First-principles data

As2 C3 Na1 Nb4 [R$\bar{3}$m] was studied in r2SCAN, where its volume equals 14.5 Å³/atom.